DFT results

We ran r2SCAN meta-GGA on Sc$_4$PtGe$_3$ [Pmm2, orthorhombic] and found that its states at the Fermi level per eV per atom of its element (Sc 3d) is 0.77, its states at the Fermi level per eV per atom of its element (Pt 5d) is 0.17, its states at the Fermi level per eV per atom of its element (Ge 4s) is 0.008 and its states at the Fermi level per eV per atom of its element (Ge 4p) is 0.35.

We ran r2SCAN meta-GGA on V$_5$MoRh$_2$ [Amm2, orthorhombic] and found that its resistivity times mean free path along worst axis is 13.1 ×10⁻¹⁶ Ω m² and its spin polarisation of current is -30 %.

When SrLaAuSe$_3$ [P2$_1$/m, monoclinic] is calculated with r2SCAN+rVV10, the field gradient Vzz (Sr) is 3.39 ×10²¹ V/m², the field gradient's asymmetry (Sr) is 0.63, the quadrupole coupling size (Sr) is 25.0 MHz, the highest NQR line (Sr) is 4.03 MHz, the field gradient Vzz (La) is -1.07 ×10²¹ V/m² and the field gradient's asymmetry (La) is 0.72.

When CsCoNpSe$_3$ [Cmcm, orthorhombic] is calculated with r2SCAN+rVV10, the nearest neighbours (Co–Se) is 2.40 Å, the nearest neighbours (Np–Se) is 2.82 Å and the nearest neighbours (Cs–Se) is 3.56 Å.

When HfZrRhCu [Amm2] is calculated with r2SCAN meta-GGA, the shear modulus is 26.9 GPa, the Young's modulus is 76.1 GPa, the Poisson ratio is 0.41, the density is 10.3 g/cm³, the hydrostatic bulk modulus is 139 GPa and the universal anisotropy index is 21.

When Fe$_2$Se [Cmcm, orthorhombic] is calculated with r2SCAN+rVV10, the electrons per atom (filled shells, Fe 3d) is 6.6, the band centre from the Fermi level (filled shells, Fe 3d) is -2.90 eV, the electrons per atom (filled shells, Se 4p) is 4.5 and the band centre from the Fermi level (filled shells, Se 4p) is -3.59 eV.

When Gd2Ru3Ge5 [Ibam] is calculated with r2SCAN meta-GGA, the largest spin moment within a sphere is 7.06 μB and the best other order less best altermagnet is -1.6 meV per magnetic atom.

When La$_6$YAg$_5$ [Cmmm, orthorhombic] is calculated with r2SCAN meta-GGA, the mean Bader charge (La) is 1.10 e, the mean Bader charge (Y) is 0.74 e and the mean Bader charge (Ag) is -1.47 e.